Computed values

| Formula | Symmetry | Case | Theory | Remark | Result |
|---|---|---|---|---|---|
| intermediate in the aqueous cleavage of the Ge-Ge bond of Ge(GeH3)2(OH)-GeH3 (a cluster model of germanium) by HF2⁻ with NH4⁺ | - | 3 further explicit waters, etchant at 1 mol/L, its parts already together, direct path with no adduct; at this point: with the bond broken and a new group on the center | ωB97M-V/SMD//B3LYP-D4 | - | q_IAO(central Ge) 0.92 e; IAO-derived partial atomic charge on the Ge being displaced -0.40 e; Wiberg bond order (WBO) of the new germanium–fluorine bond 0.51 |
| cluster of 2 Al atoms on the bare GaN(10-10) surface | - | lowest-energy structure found, unreacted with the surface | DFT-PBEsol | the same calculation in r2SCAN+rVV10 missed its lab check; the intact adatom is only metastable | energy released per atom when isolated adatoms aggregate into the cluster (positive if exothermic) 0.40 eV; E_(N−1) + E_1 − E_N (adsorbed clusters and isolated adatom) 0.81 eV |
| Al(CH3)3 adsorbed on the CO-precovered (6.6 nm⁻²), Al/Co-terminated CoAl(110) surface | - | periodic surface cell of 0.91 square nanometres | rev-vdW-DF2 | this method missed its lab check on clean surfaces; an adsorbed state may be short-lived | energy of adsorption (negative = exothermic) -0.64 eV |
| theta-aluminum(III) oxide | - | Fe interstitial migration, path: the lowest for long-range travel along one line, charge +3 | DFT-r2SCAN | a rival form or path lies close; the supercell may bias an open shell's anisotropy; not checked against measurements | ∂E_m/∂ε_biax in the (001) plane, tensile strain positive -23 meV/%; strain coefficient of the migration energy under uniaxial tension along [100] -3 meV/% |
| aqueous oxidation of the Si-Si bond of SiH-Si at a corner of a ten-atom cage cut from silicon and capped with H, as on a (111) face (a cluster model of silicon) by peracetic acid with HF | - | 3 extra waters included explicitly, relative to the preassociated etchant at 1 M, multistep oxidation path | PBE0-D3(BJ)/SMD//B3LYP-D4 | this method missed its lab check; in ωB97M-V/SMD it lies below a neighboring minimum, so is no barrier from that side | Gibbs free energy difference ΔG at 25 °C of transition state 1 (Si-O formation accompanied by H transfer) with respect to the sum of the isolated reactants 106.2 kJ/mol |
| anosovite-type tritantalum pentanitride | - | K(i), using elemental reference phases for the atomic chemical potentials | DFT-HSE06 | a lower state may be missing; not checked against measurements | formation energy ΔE_f with the Fermi level at the center of the bandgap 0.34 eV; preferred defect charge q with the electron chemical potential at mid-gap 1 e; charge-state +1 formation energy (E_F at the VB maximum) -0.79 eV |
| Ga3AlP4 | P-43m | interstitial Pd, an ordered alloy, with the pure elements as reservoirs | r²SCAN with HSE06 band edges | a lower state may be missing; not checked against measurements | formation energy ΔE_f with the Fermi level at the center of the bandgap 1.21 eV; preferred defect charge q with the electron chemical potential at mid-gap 0.00 e |
| the aqueous half-reaction [WOF2(OH)2]⁻ + H2O + H⁺ + e⁻ ⇌ [WF2(OH)3(H2O)]⁻ | - | - | PBE0-D3(BJ)/SMD//B3LYP-D4 with no outer waters | the same calculation in ωB97M-V/SMD missed its lab check; the method's mean absolute error on like measurements is 0.38 V | E°_red (vs. SHE) -1.19 V |
| a-SiOₓ with x = 1.75 and one extra Mg atom | - | E_F = E_g/2 above the VBM | DFT-r2SCAN | not checked against measurements; the glass is a bond-switching model; no lower charge was tried | most stable charge state 0.00 e |
| bixbyite In2O3 | Ia-3 | Ag on In's site, charge -1, spin 1/2, on the In site with 6 O at a mean 2.19 Å, about C2 symmetry, nucleus: Ag with 6 O at 2.12 to 2.52 Å, part of the defect and with the most spin | DD-PBE0 on HSE06 geometries | - | atomic spin population (Voronoi partitioning) 0.508 electrons |
| RuSi (ruthenium monosilicide) | Pm-3m | constant hydrostatic P = −2 GPa, tension ∥ [100], other σ_ij relaxed, σ and ε referenced to the state under P alone | RPBE | - | true stress σ at a tensile strain of 1% 4.01 GPa; true stress σ at a tensile strain of 2.5% 9.54 GPa; true stress σ at a tensile strain of 5% 17.7 GPa; true stress σ at a tensile strain of 7.5% 23.3 GPa |
| the aqueous cleavage of the Ti-N bond of Ti(OH)3-NHTi(OH)3 (a cluster model of the oxidised surface of a nitride of Ti) by NH2OH (by its O) | - | 3 further explicit waters, etchant at 1 mol/L, a path on which the metal first binds the new group | ωB97M-V/SMD//B3LYP-D4 | this method missed its lab check; no saddle was found, so a constrained structure stands in for it; includes the metal's uptake of water; the metal may hold too few waters; forms with a further bridge, which can be much lower, were left out | free energy of the second transition state (Ti–N bond breaking) relative to the isolated reactants at 25 °C -18.4 kJ/mol |
| Si(110) with an on-top H monolayer (one per top Si) plus an additional 4.8 HF per nm² | - | recoil ejection of F from the surface, topmost F, bonded to 1 surface Si atom, initial velocity along the outward normal, 1.25 nm² supercell, T = 0 K | HSE06 on r²SCAN geometries | the same calculation in r2SCAN missed its lab check on differences between elements' cohesive energies | energy to remove a neutral F atom to infinity without relaxation 6.56 eV |
| TiSi2 (titanium disilicide) | Cmcm | Ir(i) | RPBE on r²SCAN geometries | not checked against measurements | E_sol(Ir) vs. bulk Ir 0.56 eV |
| MgZn7Se8 | F-43m | Au on Mg's site, an ordered alloy, with the pure elements as reservoirs | DFT-HSE06 | not checked against measurements | formation energy ΔE_f with the Fermi level at the center of the bandgap 3.49 eV; preferred defect charge q with the electron chemical potential at mid-gap -1 e; charge-state +1 formation energy (E_F at the VB maximum) 3.60 eV; charge-state 0 formation energy (E_F at the VB maximum) 3.79 eV; charge-state -1 formation energy (E_F at the VB maximum) 4.74 eV |
| B1 magnesium monoxide | - | Al(Mg)-Ti(Mg), charge +1, spin 1, about C2v symmetry, nucleus: O with 1 Al at 1.96 Å and 5 Mg at 2.10 to 2.25 Å, 4.59 Å from the atom with the most spin, mean of 2 alike | DFT-HSE06 | - | a_iso(¹⁷O) -0.41 MHz; ¹⁷O anisotropic HFCC A_aniso (A∥ = A_iso + 2A_aniso) -0.14 MHz; e²qQ/h for ¹⁷O -1.63 MHz; quadrupole asymmetry parameter 0.10; atomic spin population (Voronoi partitioning) 0.001 electrons |
| gaseous V(NtBu)H3 | - | name: (tert-butylimido)trihydridovanadium | CCSD(T)//ωB97X-D3(BJ) | not checked against measurements | VIE 10.39 eV; vertical electron affinity 0.87 eV; EA (adiabatic) 1.53 eV; first VDE of the corresponding monoanion 1.88 eV |
| homogeneous gas-phase protolytic reaction between SiF3OCH3 and CH3OH producing SiF2(OCH3)2 and HF | - | - | ωB97X-D3(BJ) | - | new Si–O bond length in the first product 1.61 angstrom; MBO of the newly formed Si–O bond in product 1 1.24; partial atomic charge (Hirshfeld) on Si in product 1 0.60 e; interatomic distance R(H-F) of the newly created bond in the second product 0.93 angstrom; Mayer bond index for the H-F bond formed in the second product 0.97 |
| CuAu-I ordered In0.5Ga0.5As | - | Re(Ga), ordered alloy, ground-state structure in each charge state | DD-r²SCAN | not checked against measurements | charge-state transition level (+1/0) referenced to the VBM 0.45 eV; ∂(ε(+1/0) − E_VBM)/∂P -15 meV/GPa; d[E_C − ε(+1/0)]/dP 114 meV/GPa |
| bare SrO-terminated tetragonal SrTiO3(001) after adsorption of 2.5 HBr per nm² | - | in-plane supercell area: 1.21 nm2 | r²SCAN+rVV10 | from a provisional projection | bond-averaged Br-Sr ICOHP for added Br atoms with Sr coordination number 2 -0.99 eV; ⟨ICOBI⟩(Br–Sr), added Br, CN_Sr = 2 0.17 |
| encounter complex in the gas-phase silyl-transfer reaction between MoI4 and SiH2Cl2 yielding Mo(SiHCl2)I3 and HI | - | total spin 1 | ωB97X-D3(BJ) | - | distance between the Mo and I atoms whose bond is broken in the reaction 2.53 angstrom; Mayer bond order of the Mo–I bond broken in the reaction 1.25; distance between the H and Si atoms whose bond is broken in the reaction 1.47 angstrom; Mayer bond order of the H–Si bond broken in the reaction 0.94; distance between the Mo and Si atoms that become bonded in the reaction 4.62 angstrom; Mayer bond order of the Mo–Si bond formed in the reaction 0.00 |
| Cl-doped amorphous In-Ga-O (one Cl_O, In:Ga = 3:1) | - | O site, first shell in the undefected cell: 2 Ga at 1.89, 1.98 Å + 2 In at 2.15, 2.45 Å | DD-PBE0 | a learned potential made the glass; not checked against measurements; one site in one model; includes a lasting rearrangement of the glass | Fermi level, counted upwards from the conduction band minimum, at which the ion takes two electrons and parts into a neutral O vacancy and a distant ion (charge +1) 0.79 eV |
| Si4O5N2 in the amorphous state | - | reaction Si-N + HBr → Si-Br + H-N of one molecule with one Si-N bond, at one 1.75 Å bond picked for a low transition state, with the attacked Si bonded to 2 O and 2 N, and the leaving N to 3 Si at angles of 115° and 129° to the bond, before the molecule comes | r²SCAN+rVV10 | a learned potential made the glass | net Bader charge of the silicon atom under attack 3.17 e; Bader charge q(N) of the leaving atom -2.30 e |
| amorphous InGaZnO_x (In/Ga/Zn molar ratio 1/4/1) | - | O atom (bonded to 1 In and 2 Ga; 3.48 Å from the defect) at an O vacancy (charge +2; the missing O was bonded to 2 Ga and 1 Zn; nearest metals Ga at 2.0 Å, Ga at 2.3 Å, Ga at 2.6 Å, Zn at 2.7 Å and In at 3.4 Å) | LAK on r²SCAN geometries | such values missed their lab check; a learned potential made the glass; includes a lasting rearrangement of the glass | nuclear quadrupole coupling constant C_Q of ¹⁷O 5.13 MHz |
| gas-phase dissociation Mg(EtCp)(OH) → Mg(EtCp) + OH | - | - | B2GP-PLYP-D3(BJ)//ωB97X-D3(BJ) | not checked against measurements | bond dissociation energy D_0 4.65 eV |
| gaseous SbMePh | - | name: methyl(phenyl)antimony | ωB97M-V//ωB97X-D3(BJ) | not checked against measurements | EA (adiabatic) 1.21 eV |
| gas-phase abstraction Rh(MeCp)(chd) + H → Rh(cyclo[CH2CHCHCHCHCH])(MeCp) + H2 | - | chd: 1,3-cyclohexadiene | ωB97X-D3(BJ) | - | molar reaction entropy Δ_rS at T = 298 K and p = 1 bar 30.6 J/(mol K); vibrational zero-point term in Δ_rH -9.2 kJ/mol |
| fluorinated m-HfO2(-111) at a coverage of 18.3 F atoms nm⁻² | - | surface Hf atom (bonded to 4 O and 4 F; 2.4 Å below the adsorbate-free surface's top heavy atom; one of 3 alike) beside intact adsorbed Ta(NMe2)5, 0.76 nm⁻² coverage | r²SCAN ΔSCF on r²SCAN+rVV10 geometries | its lab check passed, but had no case like this; the surface is metastable, as it has a lower form; a bond of the surface opens; less sure for a transition metal in a compound | initial-state contribution to the Hf 4f7/2 core-level shift relative to the substrate peak 0.63 eV |
| reaction Rh(acac)(cod)* → Rh(acac)* + cod* on Rh(111) precovered with 7.6 O per nm² | - | 1.57 nm² cell, acac: acetylacetonate, cod: 1,5-cyclooctadiene | harmonic transition-state theory on rev-vdW-DF2 | this method missed its lab check on clean surfaces' barriers; the layer has a lower arrangement that the search missed; the layer rearranges into a higher form than its reference, and a lower one may exist; the search may have missed a lower arrangement of the layer; only an estimate, as no saddle converged; may be too fast, as any rise to the separated fragments isn't counted | log10 of the reactive sticking coefficient at 300 °C, neglecting site blocking by the layer -3.3 |
| perovskite CaTiO3 with 1 Mg for Ti and 1 W for Ti in 8 formula units | - | lowest arrangement found, stress-free, space group P1 | r²SCAN+rVV10 | not checked against measurements | effective coordination number of Ti 5.8; maximum atomic displacement of Ti relative to its ideal position 0.10 angstrom; ⟨W–X⟩ bond length 1.912 angstrom; shortest W bond length 1.878 angstrom; effective coordination number of W 6; maximum atomic displacement of W relative to its ideal position 0.01 angstrom |
| single Zr atom on freestanding 1T-HfSe2 monolayer with one Se vacancy in the top Se layer | - | - | rev-vdW-DF2 on r²SCAN+rVV10 geometries | the same calculation in r2SCAN+rVV10 missed its lab check; may not be converged | energy at the penetration transition state, referenced to the free atom -3.57 eV; saddle-point energy for permeation through the sheet, relative to an adatom on the pristine sheet 1.56 eV |
| reaction Cu(hfac)2(g) + 4 O2(g) + 2 NH3(g) → Cu(s) + Hhfac(g) + 5 CO2(g) + N2(g) + 6 HF(g) | - | Hhfac: hexafluoroacetylacetone (enol), hfac: hexafluoroacetylacetonate | RPBE//rev-vdW-DF2 | this method missed its lab check, putting depositions too far uphill | electronic contribution to the reaction energy -19.50 eV; Δ_rG at 200 °C, p_i = 1 bar for every gas -23.93 eV; Δ_rG at 300 °C, p_i = 1 bar for every gas -24.79 eV; Δ_rG at 400 °C, p_i = 1 bar for every gas -25.66 eV |